Computed values

BiInSe3, sheet, -0.8% in-plane biaxial strain by DFT-PBE (remark: doubtful) => valence band maximum below the vacuum level 6.09 eV
BiSbI6, sheet, +1.6% in-plane biaxial strain by DFT (r2SCAN) => valence band maximum below the vacuum level 6.56 eV
ordered SnS0.75Se0.25, sheet by hybrid DFT (HSE06) (remark: doubtful) => valence band maximum below the vacuum level 4.56 eV
CdSn3O4, sheet, -1% in-plane uniaxial strain perpendicular to the shortest lattice vector by DFT (LDA) (remark: doubtful) => valence band maximum below the vacuum level 4.49 eV
MoW2S6, sheet by HSE06@PBE => valence band maximum below the vacuum level 5.94 eV
InSbTe3, sheet, -1.5% in-plane biaxial strain by PBEsol+D3+SOC (remark: doubtful) => valence band maximum below the vacuum level 4.60 eV
gallium monosulfide, sheet, +1% in-plane uniaxial strain perpendicular to the shortest lattice vector by DFT (r2SCAN) => valence band maximum below the vacuum level 6.50 eV
BiAs2SbSe3Te3, sheet by DFT-PBEsol (remark: doubtful) => valence band maximum below the vacuum level 5.30 eV
WMoS4, sheet, -1.5% biaxial strain in its plane by DFT (r2SCAN) => valence band maximum below the vacuum level 5.99 eV
ordered InSe0.5S0.5, sheet, +4% in-plane uniaxial strain perpendicular to the shortest lattice vector by DFT-PBEsol => valence band maximum below the vacuum level 6.07 eV
Zr2PtSe6, sheet, at the lattice parameters of HfZr2Se6 by hybrid DFT (HSE06) => valence band maximum below the vacuum level 5.98 eV
SnGeBi4Te8, sheet, uniaxial strain of +2% in the sheet plane, transverse to the shortest primitive vector, no Poisson relaxation by DFT (LDA) (remark: doubtful) => valence band maximum below the vacuum level 5.38 eV
ordered SiAs0.5P0.5, sheet, +1% in-plane biaxial strain by DFT-PBEsol => valence band maximum below the vacuum level 5.66 eV
Sn2GeZnO4, sheet by revPBE (remark: doubtful) => valence band maximum below the vacuum level 4.79 eV
Bi2Se2Te, sheet, -0.75% in-plane biaxial strain by HSE06@PBE => valence band maximum below the vacuum level 6.23 eV
stannic sulfide, sheet by DFT (r2SCAN) => valence band maximum below the vacuum level 7.13 eV